Computed values

With rev-vdW-DF2, we obtain for I in place of one Si atom in the top plane of the Si-terminated MnP-type RhSi(011) surface (axes b < a < c, I relaxes off the site) (remark: this method missed its lab check on pure metals) a substitution energy of I for Si (I referenced to gas-phase HI minus ½ H₂, Si to solid Si) of -0.44 eV.
With r2SCAN+rVV10 on rescaled rev-vdW-DF2 geometries, we obtain for substitutional Ta at the Ru site 1.3 Å below the Al-terminated RuAl(100) surface (remark: the same calculation in rev-vdW-DF2 missed its lab check on pure metals) an energy to replace one ruthenium atom with tantalum using the elemental solids as reservoirs of 1.62 eV and an energy of the impurity at this site relative to the same kind of site 4.3 Å deep (negative means more stable here) of 1.21 eV.
Calculations on substitutional Zn at the Ta site 1.3 Å below the Al-terminated Al₃Ta(110) surface (Zn displaced from the lattice site after relaxation) with RPBE on rescaled rev-vdW-DF2 geometries (remark: the same calculation in rev-vdW-DF2 missed its lab check on pure metals) yield an energy to replace one tantalum atom with zinc using the elemental solids as reservoirs of 1.32 eV and an energy of the impurity at this site relative to the same kind of site 4.0 Å deep (negative means more stable here) of -0.44 eV.
Calculations on Nb_Al in IrAl(110) (Al/Ir-terminated, site depth 2.2 Å) with BEEF-vdW on rescaled rev-vdW-DF2 geometries (remark: the same calculation in rev-vdW-DF2 missed its lab check on pure metals) yield an energy to replace one aluminum atom with niobium using the elemental solids as reservoirs of 1.01 eV and an energy of the impurity at this site relative to the same kind of site 4.4 Å deep (negative means more stable here) of -0.64 eV.
With rev-vdW-DF2, we obtain for Al in place of one Mo atom 3.1 Å below the Si-terminated tetragonal MoSi2(112) surface (remark: this method missed its lab check on pure metals) an energy to replace one molybdenum atom with aluminum using the elemental solids as reservoirs of 2.51 eV and an energy of the impurity at this site relative to the same kind of site 5.0 Å deep (negative means more stable here) of -0.28 eV.
With RPBE on rescaled rev-vdW-DF2 geometries, we obtain for Mg in place of one Cu atom 2.5 Å below the Cu(110) surface (remark: the same calculation in rev-vdW-DF2 missed its lab check on pure metals) an energy to replace one copper atom with magnesium using the elemental solids as reservoirs of -0.18 eV and an energy of the impurity at this site relative to the same kind of site 3.7 Å deep (negative means more stable here) of -0.09 eV.
With RPBE on rescaled rev-vdW-DF2 geometries, we obtain for I substituting for one Si atom in the outermost atomic layer of Si-terminated IrSi(011) (indices refer to a cell with b < a < c) (remark: the same calculation in rev-vdW-DF2 missed its lab check on pure metals) a substitution energy of I for Si (I referenced to gas-phase HI minus ½ H₂, Si to solid Si) of 0.68 eV.
With BEEF-vdW on rescaled rev-vdW-DF2 geometries, we obtain for substitutional S on one Si site 4.1 Å below the Si-terminated NbSi₂(10-12) surface (remark: the same calculation in rev-vdW-DF2 missed its lab check on pure metals) an energy to replace one silicon atom with sulfur, using gaseous H₂S minus H₂ as the source and solid silicon as the sink of 0.58 eV.
With BEEF-vdW on rescaled rev-vdW-DF2 geometries, we obtain for Si substituting for one Ir atom 4.6 Å beneath the stepped Ir(211) surface (remark: the same calculation in rev-vdW-DF2 missed its lab check on pure metals) an energy to replace one iridium atom with silicon using the elemental solids as reservoirs of -0.24 eV.
Calculations on a single antimony atom substituted into the tungsten lattice 1.5 Å beneath the (100) face with RPBE on rescaled rev-vdW-DF2 geometries (remark: the same calculation in rev-vdW-DF2 missed its lab check on pure metals) yield a substitutional incorporation energy (Sb source: gaseous SbH₃ minus 3/2 H₂, W sink: crystalline W) of 0.86 eV and an energy of the impurity at this site relative to the same kind of site 4.6 Å deep (negative means more stable here) of -0.73 eV.
Calculations on substitutional In at the Co site 2.1 Å below the Al/Co-terminated CoAl(110) surface with rev-vdW-DF2 (remark: this method missed its lab check on pure metals; metastable, as a structure with a displaced host atom lies over 1 eV lower) yield an In_Co defect formation energy with chemical potentials from gas-phase InH₃ minus 3/2 H₂ for In and the ferromagnetic elemental solid for Co of 0.40 eV and an energy of the impurity at this site relative to the same kind of site 4.1 Å deep (negative means more stable here) of -1.10 eV.
Calculations on a single oxygen atom substituted into the palladium lattice 3.9 Å beneath the (100) face (O displaced from the lattice site after relaxation) with rev-vdW-DF2 (remark: this method missed its lab check on pure metals) yield an energy to replace one palladium atom with oxygen, using gaseous H₂O minus H₂ as the source and solid palladium as the sink of 3.32 eV.
With RPBE on rescaled rev-vdW-DF2 geometries, we obtain for Zn substituting for one Al atom in the outermost atomic layer of Al-terminated Al₃Ti(110) (remark: the same calculation in rev-vdW-DF2 missed its lab check on pure metals) an energy to replace one aluminum atom with zinc using the elemental solids as reservoirs of 0.21 eV and an energy of the impurity at this site relative to the same kind of site 5.4 Å deep (negative means more stable here) of -0.29 eV.
With r2SCAN+rVV10 on rescaled rev-vdW-DF2 geometries, we obtain for Sb substituting for one Ru atom 0.8 Å beneath the stepped Ru(10-15) surface (remark: the same calculation in rev-vdW-DF2 missed its lab check on pure metals) a substitutional incorporation energy (Sb source: gaseous SbH₃ minus 3/2 H₂, Ru sink: crystalline Ru) of -2.98 eV and an energy of the impurity at this site relative to the same kind of site 3.9 Å deep (negative means more stable here) of -2.38 eV.
Calculations on Rh in place of one Ni atom 3.8 Å below the Si-terminated NiSi2(111) surface with BEEF-vdW on rescaled rev-vdW-DF2 geometries (remark: the same calculation in rev-vdW-DF2 missed its lab check on pure metals) yield a Rh-on-Ni substitutional formation energy E_form with chemical potentials from the elemental solids (Ni ferromagnetic) of -0.57 eV.
With RPBE on rescaled rev-vdW-DF2 geometries, we obtain for the (110) face of tantalum with one aluminum atom incorporated substitutionally in its first atomic layer (remark: the same calculation in rev-vdW-DF2 missed its lab check on pure metals) an energy to replace one tantalum atom with aluminum using the elemental solids as reservoirs of -0.84 eV and an energy of the impurity at this site relative to the same kind of site 4.6 Å deep (negative means more stable here) of -0.50 eV.
With rev-vdW-DF2, we obtain for substitutional W at a top-layer Al site of the Al/Rh-terminated RhAl(110) surface (remark: this method missed its lab check on pure metals) an energy to replace one aluminum atom with tungsten using the elemental solids as reservoirs of 3.04 eV and an energy of the impurity at this site relative to the same kind of site 4.3 Å deep (negative means more stable here) of -0.28 eV.
Calculations on Al in place of one Rh atom 3.7 Å below the Rh(100) surface with BEEF-vdW on rescaled rev-vdW-DF2 geometries (remark: the same calculation in rev-vdW-DF2 missed its lab check on pure metals) yield an energy to replace one rhodium atom with aluminum using the elemental solids as reservoirs of -1.69 eV.
With r2SCAN+rVV10 on rescaled rev-vdW-DF2 geometries, we obtain for Br in place of one Mo atom 0.7 Å below the stepped Mo(321) surface (Br relaxes off the site) (remark: the same calculation in rev-vdW-DF2 missed its lab check on pure metals) a substitution energy of Br for Mo (Br referenced to gas-phase HBr minus ½ H₂, Mo to solid Mo) of -1.12 eV and an energy of the impurity at this site relative to the same kind of site 4.0 Å deep (negative means more stable here) of -5.13 eV.
Calculations on Br in place of one Al atom 2.3 Å below the Al-terminated θ-CuAl2(001) surface (Br relaxes off the site) with rev-vdW-DF2 (remark: this method missed its lab check on pure metals; metastable, as a structure with a displaced host atom lies over 1 eV lower) yield a substitution energy of Br for Al (Br referenced to gas-phase HBr minus ½ H₂, Al to solid Al) of 2.10 eV and an energy of the impurity at this site relative to the same kind of site 4.7 Å deep (negative means more stable here) of 0.30 eV.
With r2SCAN+rVV10 on rescaled rev-vdW-DF2 geometries, we obtain for B substituting for one Si atom in the outermost atomic layer of Si-terminated PtSi(011) (indices refer to a cell with b < a < c) (remark: the same calculation in rev-vdW-DF2 missed its lab check on pure metals) a substitutional incorporation energy (B source: gaseous BH₃ minus 3/2 H₂, Si sink: crystalline Si) of 0.14 eV and an energy of the impurity at this site relative to the same kind of site 5.1 Å deep (negative means more stable here) of -0.26 eV.
With RPBE on rescaled rev-vdW-DF2 geometries, we obtain for Ge in place of one Ni atom 4.2 Å below the Al/Ni-terminated NiAl(110) surface (remark: the same calculation in rev-vdW-DF2 missed its lab check on pure metals) a Ge-on-Ni substitutional formation energy E_form with chemical potentials from the elemental solids (Ni ferromagnetic) of 2.40 eV.
Calculations on a single sulfur atom substituted into the niobium lattice 2.2 Å beneath the (110) face with RPBE on rescaled rev-vdW-DF2 geometries (remark: the same calculation in rev-vdW-DF2 missed its lab check on pure metals; a whole plane shifted sideways, so it may depend on the slab's size) yield an energy to replace one niobium atom with sulfur, using gaseous H₂S minus H₂ as the source and solid niobium as the sink of 0.11 eV and an energy of the impurity at this site relative to the same kind of site 4.6 Å deep (negative means more stable here) of 0.03 eV.
Calculations on Ge substituting for one Si atom in the outermost atomic layer of Si-terminated Mo₃Si(110) with r2SCAN+rVV10 on rescaled rev-vdW-DF2 geometries (remark: the same calculation in rev-vdW-DF2 missed its lab check on pure metals) yield an energy to replace one silicon atom with germanium using the elemental solids as reservoirs of -0.02 eV and an energy of the impurity at this site relative to the same kind of site 3.2 Å deep (negative means more stable here) of -0.65 eV.